Simulation summary

[rev-vdW-DF2//r2SCAN+rVV10] bare W(110), reaction Ta(NMe2)5 → Ta(NMe2)4* + NMe2* (Ta(NMe2)5 = pentakis(dimethylamido)tantalum) at a full inhibitor layer of (dimethylamino)trimethylsilane (bound by SiMe3(NMe2) → SiC5H14N* + ½ H2; 2.0 per nm²), less one molecule per cell,, 1.48 nm² cell (remark: not checked against measurements; its electronic state is in doubt; the top may be a constrained point on the way into the layer): activation energy from the adsorbed state = 1.05 eV
[PBE0-D3(BJ)//ωB97X-D3(BJ)] electron-impact cracking of C2F3Cl gas to CFCl⁺ + CF2 + 2e⁻, parent molecule: chlorotrifluoroethylene: reaction threshold energy from thermochemistry at 0 K = 13.75 eV
[RPBE on rescaled rev-vdW-DF2 geometries] δ-Ni2Si(100) slab in which one Ni atom 0.7 Å below the Ni-terminated surface is replaced by B, lattice constants ordered b < a < c (remark: the same calculation in rev-vdW-DF2 missed its lab check on pure metals; the clean slab may be magnetic): formation energy of substitutional B on the Ni site relative to BH3(g) − 3/2 H2(g) and ferromagnetic Ni(s) = 0.35 eV
[ωB97X-D3(BJ)] gas-phase oxidative addition of Si2H6 to MoBr4 to form Mo(SiH3)2Br4: 298 K reaction entropy at 1 bar = -182.5 J/(mol K), ΣZPE(products) − ΣZPE(reactants) = 13.3 kJ/mol
[r2SCAN+rVV10] native copper oxide modeled as Cu2O(100) with 5.6 bridging OH nm⁻², Hf(NO3)4 adsorbed, supercell area of 1.43 nm² (remark: not checked against measurements): ΔE_ads for the molecularly adsorbed state (negative = stable) = -1.90 eV
[r2SCAN + T-matrix and Boltzmann transport] diamond cubic Si in Fd-3m, Ir on Si's site, charge +1, no free-carrier scattering, 1e20 defects/cm³, 300 K, relaxation-time approximation (remark: this method missed its lab check on dopants that give free carriers): phonon frequency at 50% thermal conductivity accumulation = 3.5 THz, phonon mean free path at 50% cumulative thermal conductivity = 79 nm
[RPBE] lithium metaniobate in R3c, LiNbO3 prototype, [10-11] tensile loading, all other stresses zero (remark: the structure may change to another form before the highest stress; past the first instability in r2SCAN): tensile stress (true) at 18.8% extension = 5.36 GPa, tensile stress (true) at 20% extension = 2.55 GPa
[B3LYP-D4/C-PCM] the third transition state in the aqueous cleavage of the Si-Si bond of Si(OH)-Si across the dimer of a nine-atom cage cut from Si(100) and capped with H (a cluster model of silicon) by F⁻, 3 further explicit waters, etchant at 1 mol/L, associative path; at this point: H transfer: Si–Si distance to the leaving group = 3.941 angstrom, imaginary frequency magnitude = 1028 cm⁻¹